First-principles data

When Ni6Cu5Al (Immm) is calculated with r2SCAN, the shortest Ni–Cu bond length is 2.46 Å and the shortest Ni–Al bond length is 2.47 Å. When KBiPdCl6 (P312) is calculated with r2SCAN+rVV10, the shortest Pd–Cl bond length is 2.53 Å, the shortest Bi–Cl bond length is 2.72 Å and the shortest K–Cl bond length is 3.08 Å. When La2Co2In (Immm) is calculated with r2SCAN, the nearest-neighbour spacing d(Co–Co) is 2.20 Å, the shortest Co–In bond length is 2.78 Å and the shortest La–Co bond length is 3.04 Å. We ran r2SCAN on TlAcTa2O7 (P4/mmm) and found that its shortest Ta–O bond length is 1.78 Å, its shortest Ac–O bond length is 2.75 Å and its shortest Tl–O bond length is 3.13 Å. When SrTe2 (Pnma) is calculated with r2SCAN+rVV10, the nearest-neighbour spacing d(Te–Te) is 2.99 Å and the shortest Sr–Te bond length is 3.35 Å. When Sr2Zn3(PO4)2(TeO3)2 (P2_1/c) is calculated with r2SCAN, the shortest P–O bond length is 1.52 Å, the shortest Te–O bond length is 1.89 Å, the shortest Zn–O bond length is 1.93 Å and the shortest Sr–O bond length is 2.53 Å. We ran r2SCAN on BaB5O7F3 (Cmc2_1) and found that its shortest B–O bond length is 1.35 Å, its shortest B–F bond length is 1.41 Å and its shortest Ba–F bond length is 2.62 Å. We ran r2SCAN on Mg3Mo2O8(SeO3) (P-1) and found that its shortest Se–O bond length is 1.65 Å, its shortest Mo–O bond length is 1.72 Å and its shortest Mg–O bond length is 2.01 Å. When Lu3TaO7 (Pnma) is calculated with r2SCAN, the shortest Ta–O bond length is 1.91 Å and the shortest Lu–O bond length is 2.19 Å. We ran r2SCAN on VNi5 (Cmmm) and found that its shortest V–Ni bond length is 2.44 Å and its nearest-neighbour spacing d(Ni–Ni) is 2.45 Å. When Ga2Sn (Fd-3m) is calculated with r2SCAN, the nearest-neighbour spacing d(Ga–Ga) is 2.82 Å and the shortest Ga–Sn bond length is 3.31 Å. We ran r2SCAN+rVV10 on C12H14CdI2N2 (C2/c) and found that its shortest N–H bond length is 1.02 Å, its shortest H–C bond length is 1.08 Å, its nearest-neighbour spacing d(C–C) is 1.39 Å, its shortest N–Cd bond length is 2.28 Å and its shortest Cd–I bond length is 2.81 Å. We ran r2SCAN+rVV10 on Rb2HfS3 (Cmcm) and found that its shortest Hf–S bond length is 2.33 Å and its shortest Rb–S bond length is 3.32 Å. When V4GaSnN2 (P-6m2) is calculated with r2SCAN, the shortest V–N bond length is 2.02 Å, the shortest V–Ga bond length is 2.72 Å and the shortest V–Sn bond length is 2.88 Å. We ran r2SCAN on Na6AlF12 (R-3) and found that its shortest Al–F bond length is 1.82 Å, its nearest-neighbour spacing d(F–F) is 1.98 Å and its shortest Na–F bond length is 2.24 Å. When Ca5GeSe6 (C2/m) is calculated with r2SCAN+rVV10, the shortest Ge–Se bond length is 2.89 Å and the shortest Ca–Se bond length is 2.93 Å. We ran r2SCAN+rVV10 on NpS3 (P2_1/m) and found that its nearest-neighbour spacing d(S–S) is 2.06 Å and its shortest Np–S bond length is 2.76 Å. When CaScIn2 (Fm-3m) is calculated with r2SCAN, the shortest Ca–In bond length is 3.19 Å and the shortest Sc–In bond length is 3.19 Å. When LaAg12 (I4/mmm) is calculated with r2SCAN, the nearest-neighbour spacing d(Ag–Ag) is 2.74 Å and the shortest La–Ag bond length is 3.37 Å. When C16H6N4O4 (P2_1) is calculated with r2SCAN+rVV10, the shortest C–H bond length is 1.08 Å, the shortest C–N bond length is 1.16 Å, the shortest O–N bond length is 1.22 Å and the nearest-neighbour spacing d(C–C) is 1.36 Å. We ran r2SCAN+rVV10 on AlBS3 (Cmc21) and found that its shortest B–S bond length is 1.88 Å and its shortest Al–S bond length is 2.30 Å. We ran r2SCAN+rVV10 on C2H6CuISe (P2_1/c) and found that its shortest C–H bond length is 1.09 Å, its shortest C–Se bond length is 1.95 Å, its shortest Cu–Se bond length is 2.42 Å and its shortest Cu–I bond length is 2.58 Å. When Mg2Rh3Sn2 (R-3m) is calculated with r2SCAN, the shortest Rh–Sn bond length is 2.62 Å and the shortest Mg–Rh bond length is 2.75 Å. We ran r2SCAN on Sc8C3As2 (C2/m) and found that its shortest Sc–C bond length is 2.25 Å and its shortest Sc–As bond length is 2.68 Å.